r2SCAN+rVV10 predicts that the reaction O-SiH2I* + H2O → O-SiH2(OH)* + HI (co-reactant's ligand exchange; following O-H* + SiH2I2 → O-SiH2I* + HI; the grafted Si is bonded to one O of the surface) on α-cristobalite SiO2(101) with 4.9 single silanols per nm² (1.63 nm² cell) (remark: this method missed its lab check on barriers; the saddle covers only part of the step) has an activation barrier (from the adsorbed state) of 0.56 eV, a transition-state energy (relative to the separated reactants) of -0.19 eV and a reverse barrier (from an intermediate) of 0.74 eV.